Simulation summary

Q: What does PET-OMAD-S (machine-learned potential) give for CuAg5Al9 in C2, No. 5?
A: The mean atomic volume is 15.8 Å^3/atom.

Q: What does HSEsol give for the La3Rh2In3 (010) surface in C2/m, No. 12 (7.2-Å-thick slab)?
A: The E_vac − EF is 3.39 eV.

Task: estimate the AM05 result for a Hf_Ta center (site 3 of 4) in ordered Ta0.8Nb0.2N in Cm, No. 8 (substituted fraction x = 1/12).
Answer: N(E) within ~0.4 eV of EF 0.231 states/eV per atom

Q: What does r²SCAN+rVV10+SOC give for a neutral N interstitial in V2Mo7 in P-3m1 (36-atom cell, Mo-rich) (remark: doubtful: it includes the strain energy of another functional's geometry)?
A: The formation enthalpy is -0.60 eV.

Task: estimate the r2SCAN result for the TaSi2C3 (100) surface in I-4m2, No. 119 (6.3-Å-thick slab).
Answer: E_surf 1.89 J/m2

Task: estimate the HSE06 result for the AlB2-type BaGa2 (11-20) surface (13.1-Å-thick slab).
Answer: calculated bandgap energy 0.00 eV

Task: estimate the HSE06+D3(BJ) result for an ultrathin sheet of HfVSe3Te in Cm, No. 8 (N = 2 layers).
Answer: net magnetic moment μ 0.25 μ_B/atom

Task: estimate the r2SCAN result for a P_As center in SrRh6GeAs3 in P-6m2, No. 187 (substituted fraction x = 1/9).
Answer: substitutional energy -0.38 eV